compound & symmetry & system & theory & remark & result \\
\hline
SiH2Cl2 on unpassivated ZrN(100) & - & coverage 0.73 per nm², intact & r2SCAN+rVV10 & at best metastable, as a reacted form is lower in r2SCAN+rVV10 & shortest bond from adsorbate Cl to surface Zr 2.69 Å; shortest bond from adsorbate Si to surface N 1.73 Å; largest change in Si-Cl bond length on adsorption 0.259 Å; largest change in Si-H bond length on adsorption 0.048 Å \\
cubic GaAs & - & defect pair of a substitutional tin impurity at the gallium site and a gallium vacancy, in its lowest form at each charge & hybrid DFT (HSE06) & - & (0/-) acceptor level above the valence band 0.29 eV; pressure derivative of the (0/-1) level position above the valence-band maximum -17 meV/GPa; d(EC − ET)/dp, 0/-1 level 134 meV/GPa \\
the reaction SiH3N(CH3)2* → N(CH3)2* + SiH3* on Ni/Si-terminated NiSi(111) precovered with 8.6 CO per nm² & - & 1.16 nm² cell & harmonic transition-state theory on optB88-vdW//rev-vdW-DF2 & the same calculation in rev-vdW-DF2 missed its lab check on clean surfaces' barriers; the surface itself rearranges; the layer rearranges into a higher form than its reference, and a lower one may exist; only an estimate, as no saddle converged; may be too fast, as any rise to the separated fragments isn't counted & log10 of the forward rate constant in s⁻¹ at 200 °C -18.0; log10 of the forward rate constant in s⁻¹ at 300 °C -13.2; log10 of the forward rate constant in s⁻¹ at 400 °C -9.8; base-10 logarithm of the reaction probability per incident gas molecule at 300 °C, if not blocked by the layer -24.6 \\
LiF & Fm-3m, cubic & in shear on (111) along [11-2], other stresses relaxed & DFT (r2SCAN) & past the first instability in r2SCAN & deformation energy (42% strain in shear) 176.8 meV per atom; deformation energy (45.5% strain in shear) 198.1 meV per atom; deformation energy (49% strain in shear) 219.1 meV per atom \\
4H-SiC & P63mc & vanadium (V, which isn't a vacancy) on Si's site next to a vacancy of C, in its lowest form at each charge & DD-r2SCAN & not checked against measurements & min eig(Pij), elastic dipole tensor, q = +1, EF − E_VBM = 0 (positive for expansion) -4.5 eV; intermediate principal value of the elastic dipole tensor (positive = expansive) for charge state +1, Fermi level at the VBM 3.1 eV; P1 in the +1 charge state for EF = Ev (elastic dipole principal values ordered P1 ≥ P2 ≥ P3, positive for dilatation of the crystal) 3.1 eV \\
amorphous 3:1:2 indium-gallium-zinc oxide & - & O atom (bonded to 2 In and 1 Ga; 2.56 Å from the defect) at an O vacancy (charge +2; the missing O was bonded to 4 In; nearest metals In at 2.3 Å, In at 2.4 Å, In at 2.5 Å, In at 2.6 Å and Ga at 3.5 Å) & DFT (r2SCAN) & not checked against measurements; a learned potential made the glass; without the cell's charged background, about 0.2 eV higher per unit of positive charge; with the core hole its sign may differ & initial-state chemical shift of the O 1s binding energy from its mean in the defect-free film 0.66 eV; initial-state contribution to the O 1s binding energy shift, referenced to the same atom with no defect present 0.61 eV \\
amorphous Ga-Zn-O with Ga:Zn = 1:2 & - & O atom (bonded to 1 Ga and 3 Zn; 3.51 Å from the defect) at interstitial H (charge +1; as a hydroxyl; nearest metals Ga at 2.4 Å, Zn at 2.4 Å, Zn at 2.5 Å, Zn at 2.9 Å and Zn at 3.0 Å) & DFT (r2SCAN) & not checked against measurements; a learned potential made the glass; includes a lasting rearrangement of the glass; without the cell's charged background, about 0.2 eV higher per unit of positive charge; with the core hole its sign may differ & initial-state chemical shift of the O 1s binding energy from its mean in the defect-free film 0.37 eV; initial-state contribution to the O 1s binding energy shift, referenced to the same atom with no defect present 0.07 eV \\
Si(100)-(2×1), with one I on each dimer atom & - & etch step (*Si)2(*SiI)SiI → the surface without it + SiI2(g) (SiI2 leaving, with its neighbour's I), 1.18 nm² cell & HSE06-D3(BJ)//r2SCAN+rVV10 & not checked against measurements; for the first to leave a perfect terrace; includes the strain of a crowded layer; the product is barely a minimum & energy of reaction to the adsorbed products, desorption energy not included 4.56 eV \\
Ge4Se3S & P-1 & Sn on S's site, an ordered alloy & r2SCAN+rVV10 & a lower state may be missing & number of unpaired spins in charge state -1 1; number of unpaired spins in charge state -2 0.0; m_loc(Sn), q = -1, PAW-sphere projection 0.18 μB \\
BN & F-43m & Cu on B's site, charge 0, spin 1, about C2v symmetry, nucleus: N with 4 B at 1.55 to 1.57 Å, 3.98 Å from the atom with the most spin, mean of 2 alike & r2SCAN on HSE06 geometries & in a test radical the isotropic part was over 25% off the all-electron value & a_iso(¹⁴N) 2.83 MHz; nitrogen-14 anisotropic hyperfine parameter (A∥ − a)/2 0.95 MHz \\
HfO2 & Pca21, orthorhombic & defect pair of a substitutional nitrogen impurity at the oxygen site and a substitutional nitrogen impurity at the oxygen site, charge +3, spin 1/2, on the O site with 3 Hf at a mean 2.10 Å and the O site with 4 Hf at a mean 2.18 Å, about C1 symmetry, nucleus: O with 3 Hf at 1.96 to 2.12 Å, 3.06 Å from the atom with the most spin & DD-PBE0 on HSE06 geometries & the electron may be partly the host's own; the sign means little, as η is near 1 & ¹⁷O NQCC -1.20 MHz \\
the gas-phase protolysis Ga(C2H5)3 + PH3 → Ga(C2H5)2(PH2) + C2H6 & - & - & transition-state theory with Eckart tunneling on ωB97M-V//ωB97X-D3(BJ) & this method missed its lab check on rates & log₁₀[k∞(100 °C)/(cm³ molec⁻¹ s⁻¹)] -28.4; log₁₀[k∞(200 °C)/(cm³ molec⁻¹ s⁻¹)] -25.4; log₁₀[k∞(300 °C)/(cm³ molec⁻¹ s⁻¹)] -23.3; log₁₀[k∞(400 °C)/(cm³ molec⁻¹ s⁻¹)] -21.8 \\